Ni₂CaP₄ (100) [Fddd], film thickness 5.1 Å / r²SCAN+rVV10 / calculated band-gap energy: 0.00 eV
In₂Ti₂N (112̄0) [R3̄m], film thickness 7.8 Å / r2SCAN meta-GGA / calculated band-gap energy: 0.00 eV
GaIn₂P₂Sb [I4̄m2] / HISS / calculated band-gap energy: 1.09 eV
TiSn2Se6 [C2/m], sheet, 2 layers / r²SCAN+D3(BJ) / calculated band-gap energy: 0.28 eV